{"formula": "Ti3SnO", "sg": "Pm-3m", "xc": "r2SCAN meta-GGA", "max. atomic moment [μB]": 0.64, "magnetization [T]": 0.52, "magnitude of the spin polarisation P at the Fermi energy [%]": 9, "E(lowest non-FM order) − E(FM) [meV per magnetic atom]": 10}
{"formula": "KCuMnSe2", "sg": "I-4m2", "xc": "r²SCAN+rVV10", "max. atomic moment [μB]": 4.06, "magnetization [T]": 0.00, "E(lowest non-FM order) − E(FM) [meV per magnetic atom]": -138}
{"formula": "U2Zr3Sn4", "sg": "P63/mcm", "xc": "r2SCAN meta-GGA", "max. atomic moment [μB]": 2.35, "magnetization [T]": 0.00, "magnitude of the spin polarisation P at the Fermi energy [%]": 0.0, "E(lowest non-FM order) − E(FM) [meV per magnetic atom]": -27}
{"formula": "ordered K0.5Na0.5TmPb2", "sg": "P4/mmm", "xc": "r2SCAN meta-GGA", "remark": "4f moments left out", "max. atomic moment [μB]": 0.11, "magnetization [T]": 0.01, "magnitude of the spin polarisation P at the Fermi energy [%]": 0.0, "E(lowest non-FM order) − E(FM) [meV per magnetic atom]": 9}
{"formula": "Ba2RhH4", "sg": "I4/mmm", "xc": "r²SCAN+rVV10", "remark": "the magnetic order is undecided", "max. atomic moment [μB]": 0.02, "magnetization [T]": 0.03, "magnitude of the spin polarisation P at the Fermi energy [%]": 39}
{"formula": "ThAl", "sg": "Cmcm", "xc": "r2SCAN meta-GGA", "remark": "the magnetic order is undecided", "max. atomic moment [μB]": 0.16, "magnetization [T]": 0.10, "magnitude of the spin polarisation P at the Fermi energy [%]": 22, "E(lowest non-FM order) − E(FM) [meV per magnetic atom]": 9}
{"formula": "Sr2CuCoO5", "sg": "I4mm", "xc": "r2SCAN meta-GGA", "remark": "the magnetic order is undecided", "max. atomic moment [μB]": 1.96, "magnetization [T]": 0.20, "magnitude of the spin polarisation P at the Fermi energy [%]": 89, "E(lowest non-FM order) − E(FM) [meV per magnetic atom]": 1}
{"formula": "YNi2ScO6", "sg": "R3", "xc": "r2SCAN meta-GGA", "max. atomic moment [μB]": 1.40, "magnetization [T]": 0.22, "E(lowest non-FM order) − E(FM) [meV per magnetic atom]": 2}
{"formula": "TlMnSe2", "sg": "I-4m2", "xc": "r2SCAN meta-GGA", "max. atomic moment [μB]": 3.92, "magnetization [T]": 0.44, "magnitude of the spin polarisation P at the Fermi energy [%]": 100, "E(lowest non-FM order) − E(FM) [meV per magnetic atom]": 18}
{"formula": "LaY2Ga", "sg": "P4/mmm", "xc": "r2SCAN meta-GGA", "max. atomic moment [μB]": 0.32, "magnitude of the spin polarisation P at the Fermi energy [%]": 15}
{"formula": "Li2MnFeO4", "sg": "I-4m2", "xc": "r²SCAN+U", "remark": "the magnetic order is undecided", "max. atomic moment [μB]": 3.90, "magnetization [T]": 0.00}
{"formula": "LaFe3O6", "sg": "C2/m", "xc": "r²SCAN+U", "max. atomic moment [μB]": 3.99, "magnetization [T]": 0.00, "E(lowest non-FM order) − E(FM) [meV per magnetic atom]": -2}
{"formula": "O3-NaTiO2", "xc": "r2SCAN meta-GGA", "remark": "the magnetic order is undecided", "max. atomic moment [μB]": 0.67, "magnetization [T]": 0.00, "magnitude of the spin polarisation P at the Fermi energy [%]": 0.0, "E(lowest non-FM order) − E(FM) [meV per magnetic atom]": -2}
{"formula": "PaTcBN", "sg": "P4/nmm", "xc": "r2SCAN meta-GGA", "remark": "the magnetic order is undecided", "max. atomic moment [μB]": 0.07, "magnetization [T]": 0.04, "magnitude of the spin polarisation P at the Fermi energy [%]": 5, "E(lowest non-FM order) − E(FM) [meV per magnetic atom]": 0.0}
{"formula": "Ru2MoGa", "sg": "Fm-3m", "xc": "r2SCAN meta-GGA", "max. atomic moment [μB]": 0.58, "magnetization [T]": 0.00, "magnitude of the spin polarisation P at the Fermi energy [%]": 0.0, "E(lowest non-FM order) − E(FM) [meV per magnetic atom]": -10.2}
{"formula": "tetragonal BiCoO3", "sg": "P4mm", "xc": "r2SCAN meta-GGA", "max. atomic moment [μB]": 2.62, "magnetization [T]": 0.00, "E(lowest non-FM order) − E(FM) [meV per magnetic atom]": -188, "experiment": "ordered moment 3.24 μB (tetragonal, for Co)"}